Relaxed structures from a DFT study of interstitial Au at the 30° Shockley partial in Si (Fd-3m)

They can include metastable forms and reference structures, such as a clean host or a free molecule. Learned potentials proposed many of the starting structures, and made any amorphous part.

The defect in the dipole's cell (AuSi576, charge +1), relaxed in r2SCAN:
577
Lattice="20.5541 -18.8822 0.9265 19.5229 18.8822 -0.7957 0 0 15.3992" pbc="T T T"
Si 11.996 9.018 -0.308
Si 27.565 9.827 -0.267
Si 25.379 6.674 -0.172
Si 25.361 9.022 -0.184
Si 14.237 9.798 -0.195
Si 14.269 12.163 -0.168
Si 16.55 3.531 -0.083
Si 23.222 3.531 -0.066
Si 16.5 5.887 -0.149
Si 23.17 5.884 -0.122
Si 18.725 6.666 -0.121
Si 18.708 9.022 -0.136
Si 20.931 9.805 -0.133
Si 20.941 12.162 -0.105
Si 16.508 12.948 -0.111
Si 23.16 12.949 -0.132
Si 23.196 15.305 -0.067
Si 21.015 2.74 -0.043
Si 16.584 15.306 -0.029
Si 18.82 16.105 -0.011
Si 12.38 -0.411 0.141
Si 18.91 -0.398 0.085
Si 14.551 0.389 0.07
Si 21.115 0.387 0.066
Si 12.421 -2.778 0.266
Si 25.716 -2.753 0.281
Si 28.073 -6.679 0.415
Si 10.287 -6.034 0.434
Si 10.283 -3.726 0.435
Si 30.314 -5.87 0.524
Si 30.298 -3.487 0.47
Si 8.047 -6.724 0.554
Si 5.879 -2.772 0.669
Si 32.582 -2.721 0.82
Si 5.957 -0.392 0.847
Si 3.793 0.409 0.937
Si 39.573 -0.409 1.066
Si 37.388 0.402 1.12
Si 4.067 2.762 1.161
Si 6.335 3.527 1.244
Si 32.817 -0.375 1.261
Si 6.377 5.89 1.321
Si 33.116 3.623 1.435
Si 33.133 5.959 1.479
Si 8.626 6.641 1.522
Si 28.696 6.725 1.609
Si 28.686 9.062 1.63
Si 10.875 9.827 1.587
Si 9.189 -0.625 1.714
Si 10.951 2.692 1.682
Si 30.912 2.875 1.657
Si 13.138 5.875 1.685
Si 26.5 5.904 1.743
Si 15.361 9.023 1.743
Si 13.174 3.513 1.765
Si 26.536 3.553 1.804
Si 19.842 5.88 1.813
Si 15.369 6.663 1.763
Si 22.058 6.664 1.803
Si 22.038 9.017 1.789
Si 17.592 9.805 1.786
Si 24.253 9.8 1.751
Si 24.255 12.148 1.775
Si 17.613 12.164 1.816
Si 19.841 12.95 1.83
Si 17.678 2.744 1.866
Si 24.34 2.746 1.861
Si 19.894 3.526 1.872
Si 19.899 15.307 1.905
Si 22.122 16.106 1.885
Si 15.595 -0.4 2.044
Si 22.25 -0.403 1.993
Si 28.83 -0.39 1.987
Si 11.248 0.367 2.038
Si 17.8 0.392 2.008
Si 24.447 0.391 1.969
Si 17.973 -16.111 2.091
Si 20.198 -15.317 2.075
Si 20.242 -12.96 2.149
Si 20.162 -3.538 2.12
Si 15.722 -2.753 2.129
Si 22.374 -2.756 2.131
Si 15.824 -12.152 2.202
Si 22.472 -12.18 2.168
Si 15.82 -9.805 2.228
Si 22.483 -9.821 2.198
Si 18.035 -9.025 2.193
Si 24.715 -9.046 2.248
Si 18.009 -6.673 2.181
Si 24.699 -6.685 2.228
Si 13.569 -5.903 2.242
Si 20.225 -5.892 2.174
Si 13.524 -3.551 2.192
Si 26.887 -3.537 2.231
Si 11.386 -9.061 2.346
Si 26.93 -5.9 2.31
Si 9.17 -2.883 2.326
Si 29.113 -2.719 2.323
Si 30.891 0.614 2.262
Si 29.199 -9.86 2.408
Si 11.373 -6.723 2.37
Si 31.451 -6.675 2.479
Si 6.941 -5.954 2.497
Si 6.962 -3.616 2.544
Si 33.698 -5.909 2.662
Si 33.741 -3.543 2.73
Si 7.261 0.365 2.695
Si 36.014 -2.773 2.812
Si 2.73 -0.408 2.857
Si 0.544 0.4 2.908
Si 36.298 -0.418 3.025
Si 34.132 0.385 3.107
Si 7.48 2.704 3.151
Si 34.205 2.767 3.301
Si 32.026 6.725 3.422
Si 9.749 3.43 3.538
Si 29.789 3.722 3.54
Si 9.754 5.821 3.48
Si 29.787 6.032 3.541
Si 11.995 9.023 3.539
Si 11.989 6.643 3.583
Si 27.578 9.818 3.581
Si 14.318 2.734 3.731
Si 27.652 2.771 3.722
Si 16.495 5.881 3.704
Si 23.179 5.884 3.727
Si 18.721 6.663 3.73
Si 25.388 6.679 3.676
Si 18.708 9.02 3.713
Si 25.366 9.028 3.666
Si 14.232 9.811 3.652
Si 20.931 9.806 3.717
Si 14.255 12.181 3.675
Si 20.948 12.162 3.743
Si 16.497 12.952 3.74
Si 23.17 12.95 3.716
Si 21.021 2.742 3.807
Si 16.543 3.524 3.771
Si 23.228 3.531 3.783
Si 16.551 15.312 3.813
Si 23.222 15.307 3.78
Si 18.792 16.106 3.836
Si 18.947 -0.396 3.927
Si 25.52 -0.401 3.928
Si 21.148 0.39 3.913
Si 27.692 0.404 3.87
Si 21.283 -16.114 3.993
Si 16.888 -15.311 4.039
Si 23.524 -15.321 4.02
Si 19.045 -2.749 4.033
Si 12.225 -0.429 4.048
Si 14.438 0.385 3.951
Si 16.919 -12.955 4.107
Si 23.578 -12.963 4.095
Si 19.139 -12.171 4.082
Si 19.143 -9.815 4.113
Si 21.367 -9.034 4.12
Si 21.344 -6.678 4.106
Si 16.898 -5.891 4.107
Si 23.569 -5.901 4.137
Si 16.84 -3.539 4.055
Si 23.514 -3.545 4.072
Si 12.413 -2.774 4.123
Si 25.733 -2.749 4.116
Si 25.819 -12.19 4.162
Si 12.506 -9.827 4.243
Si 25.842 -9.823 4.186
Si 14.711 -9.025 4.163
Si 14.689 -6.677 4.156
Si 28.082 -9.045 4.304
Si 28.089 -6.666 4.259
Si 10.243 -5.912 4.291
Si 10.223 -3.552 4.299
Si 30.344 -3.46 4.3
Si 8.044 -6.72 4.405
Si 30.328 -5.848 4.36
Si 5.923 -2.791 4.512
Si 6.142 -0.43 4.633
Si 32.63 -2.735 4.652
Si 3.938 0.392 4.739
Si 30.94 0.613 4.723
Si 39.507 -0.409 4.946
Si 32.996 -0.403 5.005
Si 37.317 0.398 5.004
Si 4.089 2.755 5
Si 6.35 3.518 5.077
Si 33.137 3.62 5.244
Si 6.387 5.886 5.161
Si 33.142 5.957 5.318
Si 30.938 2.87 5.363
Si 8.632 6.643 5.366
Si 10.875 9.836 5.434
Si 10.923 2.679 5.547
Si 13.128 5.865 5.537
Si 28.69 6.736 5.497
Si 28.684 9.07 5.5
Si 13.159 3.498 5.619
Si 26.538 3.548 5.645
Si 26.498 5.902 5.597
Si 15.361 6.659 5.612
Si 22.059 6.665 5.65
Si 15.357 9.022 5.586
Si 22.037 9.017 5.638
Si 17.591 9.803 5.634
Si 24.251 9.8 5.601
Si 24.25 12.147 5.63
Si 28.994 -0.356 5.714
Si 17.682 2.745 5.713
Si 24.341 2.746 5.715
Si 19.897 3.528 5.72
Si 19.844 5.882 5.662
Si 17.614 12.162 5.658
Si 19.844 12.95 5.675
Si 19.9 15.307 5.739
Si 22.128 16.107 5.721
Si 15.627 -0.4 5.85
Si 17.821 0.393 5.83
Si 24.441 0.393 5.846
Si 17.963 -16.114 5.946
Si 20.189 -15.316 5.93
Si 22.244 -0.402 5.865
Si 20.238 -12.959 6
Si 22.468 -12.174 6.019
Si 15.828 -12.15 6.045
Si 22.485 -9.815 6.048
Si 18.038 -9.023 6.043
Si 18.01 -6.671 6.034
Si 20.226 -5.891 6.025
Si 13.529 -3.554 6.041
Si 20.166 -3.537 5.968
Si 15.725 -2.753 5.972
Si 22.381 -2.755 5.975
Si 11.09 0.348 5.988
Si 15.822 -9.802 6.077
Si 24.719 -9.036 6.098
Si 24.71 -6.673 6.075
Si 13.573 -5.905 6.084
Si 26.91 -3.515 6.07
Si 29.146 -2.692 6.14
Si 11.385 -9.061 6.171
Si 11.376 -6.726 6.171
Si 26.945 -5.883 6.152
Si 29.202 -9.857 6.255
Si 31.447 -6.663 6.324
Si 9.144 -2.873 6.305
Si 6.935 -5.956 6.353
Si 6.945 -3.62 6.425
Si 33.692 -5.902 6.519
Si 33.738 -3.534 6.591
Si 2.794 -0.407 6.647
Si 7.095 0.394 6.65
Si 36.002 -2.767 6.673
Si 0.607 0.4 6.706
Si 36.185 -0.403 6.914
Si 9.144 -0.621 6.962
Si 33.987 0.429 6.998
Si 7.451 2.723 7.021
Si 34.172 2.791 7.15
Si 29.838 3.577 7.348
Si 9.747 5.827 7.333
Si 32.031 6.726 7.264
Si 9.734 3.439 7.394
Si 29.826 5.931 7.373
Si 11.985 6.644 7.432
Si 11.994 9.023 7.384
Si 27.564 9.832 7.431
Si 25.38 6.674 7.525
Si 25.361 9.023 7.516
Si 14.234 9.806 7.5
Si 14.263 12.174 7.517
Si 14.331 2.735 7.577
Si 27.661 2.768 7.562
Si 16.549 3.532 7.618
Si 23.224 3.532 7.631
Si 16.5 5.888 7.551
Si 23.171 5.884 7.577
Si 18.725 6.668 7.58
Si 18.707 9.024 7.564
Si 20.93 9.806 7.567
Si 20.941 12.163 7.595
Si 16.506 12.949 7.583
Si 23.16 12.949 7.568
Si 23.196 15.305 7.633
Si 25.637 -0.395 7.744
Si 27.856 0.419 7.656
Si 21.017 2.741 7.657
Si 16.571 15.307 7.65
Si 18.812 16.106 7.678
Si 21.297 -16.115 7.833
Si 12.379 -0.41 7.842
Si 18.91 -0.398 7.785
Si 14.55 0.389 7.771
Si 21.113 0.388 7.766
Si 16.873 -15.311 7.89
Si 23.535 -15.323 7.859
Si 23.583 -12.964 7.937
Si 19.135 -12.171 7.933
Si 16.834 -3.536 7.905
Si 23.52 -3.538 7.915
Si 19.041 -2.75 7.88
Si 16.913 -12.954 7.957
Si 25.826 -12.196 8.006
Si 19.145 -9.814 7.963
Si 25.844 -9.827 8.032
Si 14.707 -9.028 8.012
Si 21.369 -9.032 7.969
Si 14.68 -6.679 8.007
Si 21.351 -6.675 7.954
Si 16.89 -5.889 7.957
Si 23.577 -5.895 7.983
Si 12.42 -2.777 7.966
Si 25.744 -2.746 7.951
Si 12.493 -9.811 8.09
Si 28.085 -6.665 8.106
Si 10.287 -6.032 8.134
Si 10.283 -3.725 8.136
Si 30.32 -3.452 8.144
Si 28.082 -9.046 8.151
Si 30.32 -5.844 8.209
Si 8.046 -6.721 8.253
Si 5.879 -2.772 8.37
Si 32.589 -2.712 8.501
Si 5.956 -0.392 8.547
Si 3.792 0.409 8.637
Si 39.586 -0.41 8.75
Si 37.407 0.403 8.786
Si 32.859 -0.372 8.917
Si 4.067 2.763 8.86
Si 6.335 3.527 8.942
Si 6.377 5.891 9.019
Si 33.129 3.628 9.113
Si 33.14 5.965 9.17
Si 8.627 6.642 9.22
Si 30.909 2.932 9.305
Si 28.695 6.732 9.299
Si 28.685 9.068 9.327
Si 10.876 9.829 9.282
Si 9.187 -0.624 9.416
Si 10.95 2.693 9.382
Si 13.137 5.877 9.383
Si 26.503 5.904 9.438
Si 15.359 9.028 9.438
Si 13.174 3.515 9.464
Si 26.545 3.551 9.488
Si 19.842 5.881 9.513
Si 15.367 6.666 9.461
Si 22.058 6.665 9.503
Si 22.038 9.017 9.489
Si 17.591 9.808 9.485
Si 24.253 9.8 9.451
Si 24.254 12.149 9.475
Si 17.61 12.167 9.513
Si 19.839 12.953 9.529
Si 24.47 0.393 9.643
Si 17.678 2.744 9.565
Si 24.347 2.747 9.556
Si 19.895 3.527 9.571
Si 19.892 15.309 9.599
Si 22.117 16.107 9.582
Si 15.595 -0.4 9.743
Si 22.265 -0.401 9.681
Si 28.864 -0.378 9.666
Si 11.246 0.368 9.738
Si 17.799 0.392 9.707
Si 17.975 -16.111 9.784
Si 20.199 -15.316 9.772
Si 20.244 -12.96 9.846
Si 20.167 -3.536 9.813
Si 15.722 -2.753 9.829
Si 22.381 -2.754 9.816
Si 30.935 0.664 9.827
Si 22.473 -12.179 9.865
Si 15.829 -12.147 9.897
Si 15.823 -9.8 9.925
Si 22.484 -9.82 9.896
Si 18.038 -9.022 9.89
Si 24.717 -9.044 9.945
Si 18.012 -6.671 9.879
Si 24.703 -6.682 9.925
Si 13.569 -5.902 9.941
Si 20.228 -5.89 9.869
Si 13.525 -3.55 9.892
Si 26.88 -3.533 9.914
Si 11.387 -9.059 10.044
Si 26.936 -5.896 10.003
Si 9.169 -2.884 10.027
Si 29.105 -2.72 9.994
Si 29.199 -9.858 10.104
Si 11.374 -6.722 10.069
Si 31.453 -6.67 10.164
Si 6.942 -5.955 10.199
Si 6.961 -3.617 10.245
Si 33.702 -5.913 10.361
Si 33.76 -3.545 10.382
Si 7.259 0.365 10.396
Si 36.031 -2.772 10.508
Si 2.725 -0.407 10.557
Si 0.536 0.399 10.605
Si 36.354 -0.421 10.698
Si 34.208 0.402 10.724
Si 7.479 2.705 10.851
Si 34.209 2.781 10.991
Si 32.032 6.727 11.117
Si 9.749 3.431 11.238
Si 29.787 3.744 11.217
Si 9.753 5.822 11.179
Si 29.787 6.049 11.232
Si 11.995 9.024 11.237
Si 11.989 6.644 11.281
Si 27.58 9.814 11.283
Si 14.318 2.735 11.43
Si 27.652 2.791 11.418
Si 16.495 5.883 11.402
Si 23.18 5.883 11.425
Si 18.72 6.665 11.43
Si 25.39 6.676 11.373
Si 18.707 9.022 11.412
Si 25.367 9.026 11.365
Si 14.232 9.81 11.351
Si 20.931 9.807 11.416
Si 14.259 12.18 11.376
Si 20.947 12.164 11.442
Si 16.5 12.953 11.442
Si 23.168 12.951 11.416
Si 27.699 0.428 11.531
Si 21.024 2.742 11.504
Si 16.543 3.525 11.469
Si 23.231 3.53 11.478
Si 16.554 15.312 11.518
Si 23.218 15.308 11.478
Si 18.794 16.107 11.537
Si 18.952 -0.396 11.622
Si 25.524 -0.392 11.614
Si 21.155 0.39 11.603
Si 21.28 -16.116 11.691
Si 16.894 -15.304 11.734
Si 23.521 -15.324 11.719
Si 19.05 -2.749 11.729
Si 12.226 -0.429 11.747
Si 14.438 0.386 11.65
Si 23.574 -12.966 11.794
Si 16.923 -12.948 11.803
Si 19.142 -12.169 11.78
Si 19.144 -9.813 11.811
Si 21.367 -9.035 11.817
Si 21.342 -6.678 11.803
Si 16.901 -5.889 11.805
Si 23.567 -5.903 11.832
Si 16.844 -3.538 11.753
Si 23.501 -3.546 11.763
Si 12.414 -2.774 11.823
Si 25.715 -2.747 11.795
Si 25.817 -12.196 11.861
Si 12.509 -9.825 11.94
Si 25.835 -9.831 11.884
Si 14.714 -9.023 11.861
Si 14.691 -6.675 11.854
Si 28.077 -9.059 12.003
Si 28.074 -6.681 11.959
Si 10.243 -5.913 11.991
Si 10.224 -3.553 11.999
Si 30.255 -3.547 11.98
Si 8.045 -6.723 12.106
Si 30.331 -5.915 12.076
Si 5.92 -2.792 12.212
Si 31.217 0.88 12.185
Si 6.137 -0.431 12.334
Si 32.769 -2.8 12.376
Si 3.931 0.391 12.442
Si 39.502 -0.406 12.65
Si 33.214 -0.334 12.692
Si 37.311 0.4 12.71
Si 4.086 2.754 12.7
Si 6.348 3.517 12.777
Si 6.385 5.884 12.861
Si 33.151 3.644 12.951
Si 33.155 5.977 13.018
Au 30.908 -1.288 13.05
Si 30.925 2.977 13.09
Si 8.631 6.639 13.066
Si 10.877 9.823 13.139
Si 10.923 2.679 13.246
Si 13.128 5.866 13.237
Si 28.694 6.726 13.202
Si 28.687 9.063 13.203
Si 13.159 3.499 13.318
Si 26.533 3.552 13.345
Si 26.497 5.904 13.297
Si 15.361 6.659 13.311
Si 22.06 6.664 13.348
Si 15.357 9.022 13.287
Si 22.037 9.016 13.336
Si 17.591 9.803 13.334
Si 24.252 9.798 13.3
Si 24.25 12.146 13.329
Si 17.683 2.745 13.411
Si 24.338 2.747 13.414
Si 19.898 3.527 13.418
Si 19.844 5.881 13.36
Si 17.615 12.162 13.361
Si 19.844 12.951 13.375
Si 19.899 15.308 13.442
Si 22.127 16.107 13.421
Si 15.63 -0.401 13.548
Si 28.7 -0.431 13.485
Si 17.825 0.393 13.527
Si 24.438 0.394 13.539
Si 17.957 -16.112 13.647
Si 20.186 -15.32 13.63
Si 22.242 -0.402 13.559
Si 20.233 -12.964 13.701
Si 22.462 -12.184 13.719
Si 15.841 -12.139 13.744
Si 22.473 -9.828 13.748
Si 18.042 -9.019 13.742
Si 18.011 -6.668 13.733
Si 20.228 -5.89 13.724
Si 13.531 -3.555 13.74
Si 20.166 -3.536 13.667
Si 15.727 -2.754 13.67
Si 22.38 -2.754 13.675
Si 11.091 0.348 13.687
Si 15.827 -9.794 13.777
Si 24.704 -9.06 13.798
Si 24.68 -6.704 13.776
Si 13.574 -5.907 13.784
Si 26.781 -3.587 13.774
Si 11.387 -9.064 13.871
Si 11.377 -6.728 13.87
Si 26.91 -5.937 13.857
Si 29.001 -2.835 13.891
Si 29.199 -9.861 13.956
Si 31.457 -6.68 14.047
Si 9.144 -2.873 14.004
Si 6.936 -5.958 14.053
Si 6.944 -3.621 14.123
Si 33.705 -5.92 14.233
Si 7.095 0.393 14.349
Si 33.787 -3.558 14.35
Si 36.03 -2.765 14.395
Si 2.785 -0.406 14.352
Si 0.594 0.398 14.416
Si 36.188 -0.397 14.638
Si 9.144 -0.622 14.659
Si 7.45 2.722 14.721
Si 34.001 0.463 14.767
Si 34.173 2.819 14.87
Si 9.746 5.825 15.034
Si 32.031 6.72 14.968
Si 9.733 3.438 15.094
Si 29.826 3.554 15.109
Si 29.826 5.917 15.086
Si 11.986 6.641 15.134
Si 14.331 2.735 15.276
Si 27.638 2.773 15.273
Si 27.777 0.427 15.439
Si 21.292 -16.116 15.535
Si 25.581 -0.403 15.464
Si 16.878 -15.302 15.594
Si 23.532 -15.326 15.56
Si 23.58 -12.968 15.638
Si 19.137 -12.169 15.635
Si 16.835 -3.537 15.605
Si 23.499 -3.545 15.626
Si 19.042 -2.751 15.582
Si 16.916 -12.947 15.66
Si 25.822 -12.201 15.707
Si 19.143 -9.814 15.664
Si 25.838 -9.834 15.734
Si 14.706 -9.03 15.713
Si 21.366 -9.035 15.671
Si 14.679 -6.681 15.707
Si 21.344 -6.679 15.656
Si 16.89 -5.89 15.657
Si 23.568 -5.902 15.687
Si 12.492 -9.815 15.792
Si 28.077 -9.057 15.854
